DFT results

1. HfFeNiSi₂(100) surface (space group I-4m2, no. 119), thickness t = 5.5 Å: HSE06 hybrid DFT (remark: doubtful: it includes the strain energy of another functional's geometry) surface energy γ 2.05 J/m2
2. Fe₈Sn(001) surface (space group I4/mmm, no. 139), thickness t = 7.1 Å: PET-OMat-S (machine-learned potential) surface energy γ 2.03 J/m2
3. BaTiSe3 (space group P3m1), (11-20) surface, 6.8 Å film: PET-OMat-S (machine-learned potential) surface energy γ -0.22 J/m2
4. Hg₃S₂Se(010) surface (space group Cmc2₁, no. 36), thickness t = 3.6 Å: DFT (PBEsol) surface energy γ 0.16 J/m2
5. Y₂Ga₃Al₃(10-11) surface (space group R-3m, no. 166), thickness t = 10.4 Å: r2SCAN meta-GGA surface energy γ 1.03 J/m2
6. RuNiAl (space group Cmcm), (001) surface, 9.4 Å film: r2SCAN meta-GGA (remark: doubtful: it includes the strain energy of another functional's geometry) surface energy γ 2.22 J/m2
7. CsKPdH₄(100) surface (space group I-4m2, no. 119), thickness t = 15.2 Å: HSE06 hybrid DFT surface energy γ 0.14 J/m2
8. Co₂AlGe₂(0001) surface (space group P-3m1, no. 164), thickness t = 4.7 Å: DFT (PBEsol) surface energy γ 1.16 J/m2
9. Mg6PtAg2 (space group P-3m1), (10-10) surface, 12.2 Å film: r²SCAN+SOC (remark: doubtful: it includes the strain energy of another functional's geometry) surface energy γ 0.95 J/m2
10. NbCo₂Ni(0001) surface (space group R-3m, no. 166), thickness t = 12.3 Å: SevenNet-l3i5 (machine-learned potential) surface energy γ 1.87 J/m2
11. ScRuCoP2 (space group I-4m2), (100) surface, 5.7 Å film: HSE06 hybrid DFT (remark: doubtful: it includes the strain energy of another functional's geometry) surface energy γ 2.08 J/m2
12. TaNb₄Mo₅(110) surface (space group P4/mmm, no. 123), thickness t = 9.0 Å: BEEF-vdW (remark: doubtful: it includes the strain energy of another functional's geometry) surface energy γ 2.68 J/m2
13. NiAu₄Ag(110) surface (space group P4/mmm, no. 123), thickness t = 8.1 Å: HSEsol (remark: doubtful: it includes the strain energy of another functional's geometry) surface energy γ 1.34 J/m2
14. RaAg₂SiSe₄(001) surface (space group I222, no. 23), thickness t = 4.2 Å: HSE06 hybrid DFT surface energy γ 0.30 J/m2
15. Cd4HgS4Te (space group Imm2), (100) surface, 4.2 Å film: HSE06 hybrid DFT surface energy γ 0.24 J/m2
16. CsHgFCl₂(010) surface (space group P2₁/m, no. 11), thickness t = 4.5 Å: r2SCAN meta-GGA (remark: doubtful: the cells may differ in a second way, such as a distortion that only some of them made, so their differences needn't come from the stated change) surface energy γ 0.14 J/m2